Compound	Symmetry	Case	Functional	Remark	Result
Si2W	#139	suspended 0.95 nm diameter [110]-oriented nanowire, 24-atom W8Si16 repeat unit	PBEsol on rescaled r2SCAN geometries	this method missed its lab check on elements' work functions; partly reconstructed from the ideal cut	work function Φ 4.37 eV
F/Mo(111) adlayer system with atomic F	-	surface cell area 1.2 nm²	rev-vdW-DF2	-	work function at an adsorbate density of 0.8 nm⁻² 4.62 eV; mean Bader partial charge summed over each adsorbate, at 0.8 adsorbates per square nanometer -0.65 e; work function at an adsorbate density of 2.5 nm⁻² 4.51 eV; mean Bader partial charge summed over each adsorbate, at 2.5 adsorbates per square nanometer -0.72 e; work function at an adsorbate density of 5.8 nm⁻² 5.23 eV; mean Bader partial charge summed over each adsorbate, at 5.8 adsorbates per square nanometer -0.69 e
Cu	#225	suspended (100)-oriented film, 0.72 nm in thickness,, 4-atomic-layer-thick film	PBEsol on rescaled r2SCAN geometries	this method missed its lab check on elements' work functions	work function Φ 4.65 eV
initially bare Al(111), after adsorbing 3.6 H per nm²	-	0.83 nm² cell	r2SCAN+rVV10	this method missed its lab check on level shifts	Φ 4.36 eV; ΔWF vs. unmodified surface 0.17 eV
Al3Sc	#221	suspended (100)-oriented film, 1.02 nm in thickness,, 5 atomic layers, Al-terminated on both sides, ordered N adlayer of 6 atoms/nm² on the top surface	r²SCAN	this method missed its lab check on elements' work functions	average work function of the top and bottom surfaces 4.32 eV
IrAl(110) slab with Al/Ir termination and an AlF adsorbate layer	-	surface cell area 1.02 nm²	rev-vdW-DF2	-	work function at an adsorbate density of 7.8 nm⁻² 4.21 eV; mean Bader partial charge summed over each adsorbate, at 7.8 adsorbates per square nanometer 0.86 e; work function at an adsorbate density of 9.8 nm⁻² 4.47 eV; work function at an adsorbate density of 10.8 nm⁻² 4.26 eV; work function at an adsorbate density of 11.7 nm⁻² 4.59 eV
NH3-covered Ru(10-15)	-	surface cell area 1.35 nm²	rev-vdW-DF2	the program warned about an electronic state	work function at an adsorbate density of 7.4 nm⁻² 2.21 eV; mean Bader partial charge summed over each adsorbate, at 7.4 adsorbates per square nanometer -0.03 e
pristine C54-TiSi2(001)	-	full inhibitor layer of 3-hexyne (bound by hexyne → C6H9* + H*), surface cell area 1.57 nm², 2.6 molecules nm⁻²	r2SCAN+rVV10	the slab has a lower form	Φ 3.11 eV
CuAl2	I4/mcm	free-standing 1.7 nm thick (100) film, 17 atomic layers, both faces Al-terminated and cut 1.09 Å above the next Al layer	r²SCAN	this method missed its lab check on elements' work functions	work function Φ 4.47 eV
CH2CHCHCH2-covered Ir(111)	-	surface cell area 1.03 nm²	rev-vdW-DF2	-	work function at an adsorbate density of 3.9 nm⁻² 4.37 eV; mean Bader partial charge summed over each adsorbate, at 3.9 adsorbates per square nanometer -0.35 e
an adlayer of SiH3 on W(110)	-	1.14 nm² cell	rev-vdW-DF2	lies above a mixture of thinner and denser layers in rev-vdW-DF2	work function at an adsorbate density of 1.8 nm⁻² 4.72 eV; mean Bader partial charge summed over each adsorbate, at 1.8 adsorbates per square nanometer -0.46 e; work function at an adsorbate density of 2.6 nm⁻² 4.66 eV; mean Bader partial charge summed over each adsorbate, at 2.6 adsorbates per square nanometer -0.47 e
Os	#194	suspended 1.23 nm diameter [2-1-10]-oriented nanowire, periodic cell containing 23 atoms	r²SCAN	this method missed its lab check on elements' work functions; magnetic here, unlike the bulk, perhaps spuriously	work function Φ 5.06 eV
Ag	#225	suspended (111)-oriented film, 0.47 nm in thickness,, 2-atomic-layer-thick film	PBEsol on rescaled r2SCAN geometries	this method missed its lab check on elements' work functions	work function Φ 4.72 eV
RhAl(110) slab with Al/Rh termination and a CHC adsorbate layer	-	surface cell area 1.01 nm²	rev-vdW-DF2	-	work function at an adsorbate density of 1.0 nm⁻² 4.88 eV; mean Bader partial charge summed over each adsorbate, at 1.0 adsorbates per square nanometer -1.20 e; work function at an adsorbate density of 2.0 nm⁻² 4.69 eV; mean Bader partial charge summed over each adsorbate, at 2.0 adsorbates per square nanometer -1.15 e; work function at an adsorbate density of 4.0 nm⁻² 4.42 eV; mean Bader partial charge summed over each adsorbate, at 4.0 adsorbates per square nanometer -1.13 e
I overlayer of adatoms on Si-terminated NiSi2(111)	-	surface cell area 1.15 nm²	rev-vdW-DF2	-	work function at an adsorbate density of 3.5 nm⁻² 5.17 eV; mean Bader partial charge summed over each adsorbate, at 3.5 adsorbates per square nanometer -0.41 e; work function at an adsorbate density of 4.3 nm⁻² 5.23 eV; mean Bader partial charge summed over each adsorbate, at 4.3 adsorbates per square nanometer -0.40 e; work function at an adsorbate density of 5.2 nm⁻² 5.11 eV; mean Bader partial charge summed over each adsorbate, at 5.2 adsorbates per square nanometer -0.39 e
CO(ads) layer on hex-MoSi2(10-11) (Si-term.)	-	surface cell area 1.07 nm²	rev-vdW-DF2	the surface itself rearranges; at best metastable in rev-vdW-DF2	work function at an adsorbate density of 13.1 nm⁻² 6.41 eV; mean Bader partial charge summed over each adsorbate, at 13.1 adsorbates per square nanometer -0.70 e